Calculated properties

Calculations on zirconium nickel germanide (ZrNiGe) [P6<sub>3</sub>mc] with LDA yield a formation energy of -0.9 eV/atom.
With r2SCAN, we obtain for BaPbBO<sub>3</sub>Br [P3] (+1.2% biaxial strain in the (0001) plane) an energy relative to the unstrained cell of 1.666 meV/atom and a mean in-plane stress, positive in tension of 0.959 GPa.
Calculations on BeCd<sub>4</sub>SSe<sub>4</sub> [Imm2] with PET-OMat-S (machine-learned potential) yield a volume of 26 Å³/atom.
Calculations on Cs<sub>3</sub>TaO<sub>2</sub>S<sub>2</sub> [Imm2] (at 1.5 GPa) with r2SCAN (remark: without LO-TO splitting) yield a highest zone-center phonon frequency of 857 cm-1.
In experiments on InN (F-43m), a = 4.98 Å (cubic, 300 K) and the density is 6.97 g/cm³ (cubic, X-ray). Calculations on zinc-blende InN with r2SCAN yield a lattice constant a of 5.004 Å, a density of 6.828 g/cm³, a mean distance to the nearest neighbour of 2.167 Å, a shortest distance from In to its first shell of neighbours of 2.167 Å and a longest distance from In to its first shell of neighbours of 2.167 Å.
Calculations on Bi<sub>3</sub>S<sub>3</sub>O<sub>2</sub> [I4/mmm] (-1.5% uniaxial strain along [100]) with HSE06+D3(BJ) yield a calculated smallest direct gap of 0.642 eV, an energy relative to the unstrained cell of 1.499 meV/atom and a uniaxial stress, positive in tension of -1.625 GPa.
With r2SCAN, we obtain for vanadium titanium carbide (VTi<sub>3</sub>C<sub>4</sub>) [Cmmm] a volume of 10 Å³/atom.
With PBEsol, we obtain for Ga<sub>5</sub>AlP<sub>4</sub>As<sub>2</sub> [P3m1] a mean electron effective mass of 0.22 m_e.
Calculations on TiCrMo [Imma] with r2SCAN yield a lattice constant a of 4.945 Å, a lattice constant b of 5.153 Å, a lattice constant c of 7.071 Å, a density of 7.219 g/cm³ and a mean distance to the nearest neighbour of 2.632 Å.
Calculations on Al<sub>3</sub>P<sub>2</sub>Sb [P3m1] (-0.8% uniaxial strain along [11-20]) with r2SCAN yield a volume of 23 Å³/atom.
With PET-MAD-S 1.6 (machine-learned potential), we obtain for MgAgCl3 [P-31m] a lowest optical phonon at the zone centre (negative if imaginary) of 36.59 cm⁻¹.
With r2SCAN, we obtain for iridium oxide (IrO<sub>2</sub>) [P4<sub>2</sub>/mnm] a lowest optical phonon at the zone centre (negative if imaginary) of 179.2 cm⁻¹.